{"formula": "SrCa2O3", "sg": "P-3m1, no. 164", "case": "conduction electrons", "xc": "r²SCAN + spin-orbit coupling", "maximum power factor divided by relaxation time at room temperature [×10¹⁰ W/(m K² s)]": 11, "maximum power factor divided by relaxation time at 600 K [×10¹⁰ W/(m K² s)]": 31, "maximum power factor divided by relaxation time at 900 K [×10¹⁰ W/(m K² s)]": 54}